{"formula": "TiCuSi", "sg": "Pnma", "xc": "DFT (r2SCAN)", "rms displacement at 298 K (Ti, a) [Å]": 0.064, "rms displacement at 298 K (Ti, b) [Å]": 0.068, "rms displacement at 298 K (Ti, c) [Å]": 0.068, "rms displacement at 298 K (Cu, a) [Å]": 0.081, "rms displacement at 298 K (Cu, b) [Å]": 0.074, "rms displacement at 298 K (Cu, c) [Å]": 0.069}
{"formula": "CdSiN2", "sg": "I-42d", "case": "electrons", "xc": "HSE06 with spin–orbit coupling", "Seebeck coefficient at 300 K (doping 1e+18 per cm³) [μV/K]": -352, "Seebeck coefficient at 300 K (doping 1e+19 per cm³) [μV/K]": -168, "Seebeck coefficient at 300 K (doping 1e+20 per cm³) [μV/K]": -48}